Simulation summary

Crystal & Symmetry & Method & Bulk modulus [GPa] \\
\hline
PdSrP & P6$_{3}$/mmc & r2SCAN & 81 \\